monoclinic AlAgSr [P21/c]; r2SCAN; field gradient Vzz (Al): -1.11 ×10²¹ V/m²; field gradient's asymmetry (Al): 0.58; quadrupole coupling size (Al): 3.92 MHz; highest NQR line (Al): 1.11 MHz
orthorhombic Co5Sc6 [Immm]; r2SCAN; volume: 16.6 Å³ per atom
UBi2 [P4/nmm]; r2SCAN+rVV10; states at the Fermi level: 0.63 per eV per atom
tetragonal Ru5Nb2GeB2 [P4/mbm]; r2SCAN; field gradient Vzz (Nb): 6.61 ×10²¹ V/m²; field gradient's asymmetry (Nb): 0.53; quadrupole coupling size (Nb): 51.2 MHz; highest NQR line (Nb): 8.33 MHz; field gradient Vzz (Ge): 6.80 ×10²¹ V/m²; field gradient's asymmetry (Ge): 0.00
CH5B9Br5Cs [P4/nmm]; r2SCAN+rVV10 shifted to the HSE06 gap; refractive index at 589 nm (across c): 1.84; refractive index at 589 nm (along c): 1.85
triclinic potassium metathiosilicate [P-1]; r2SCAN+rVV10; formation energy: -1.31 eV per atom
Zr2Ta4C3As3 [C2/c]; r2SCAN; formation energy: -0.86 eV per atom
Ca4Mg3 [R-3]; r2SCAN; colour CIELAB (L*): 83; colour CIELAB (a*): 3; colour CIELAB (b*): 5; colour CIELAB (C*): 6
Sc2Ti2C3 [C2/m]; r2SCAN; electrons outside the atoms per formula unit: 0.33
monoclinic SrSiN2 [C2/c]; r2SCAN; mean electron effective mass: 0.60 electron masses
orthorhombic TlCsSO4 [Cmcm]; r2SCAN; electrons per atom (filled shells, Cs 5p): 5.9; band centre from the valence band top (filled shells, Cs 5p): -6.47 eV; electrons per atom (filled shells, Tl 6s): 1.9; band centre from the valence band top (filled shells, Tl 6s): -3.08 eV; electrons per atom (filled shells, Tl 6p): 0.5; band centre from the valence band top (filled shells, Tl 6p): -4.48 eV
Rb2SrI2Cl2 [I4/mmm]; r2SCAN+rVV10 shifted to the HSE06 gap; refractive index at long wavelengths: 1.70; electronic permittivity: 2.88; refractive index at 589 nm: 1.73; birefringence at long wavelengths: 0.030; birefringence at 589 nm: 0.034; Abbe number: 30
orthorhombic Ga2InCu [Cmcm]; r2SCAN; interband ε2 (0.5 eV): 117; interband ε2 (0.75 eV): 108; interband ε2 (1 eV): 81; interband ε2 (1.25 eV): 61; interband ε2 (1.5 eV): 43; interband ε2 (2 eV): 22
triclinic C6H8Li2O4 [P-1]; r2SCAN+rVV10 shifted to the HSE06 gap; onset of direct absorption at 1 per μm: 6.72 eV; computed onset above band gap: 0.02 eV; onset of direct absorption at 10 per μm: 7.26 eV; direct absorption at 589 nm: 0.00 per μm; efficiency of an ideal solar cell 0.5 μm thick by direct absorption: 0.0 %
hcp lanthanum; r2SCAN; nearest neighbours (La–La): 3.73 Å
tetragonal Ni6Ca2P5 [I4/mmm]; r2SCAN; colour CIELAB (L*): 71; colour CIELAB (a*): -1; colour CIELAB (b*): 6; colour CIELAB (C*): 6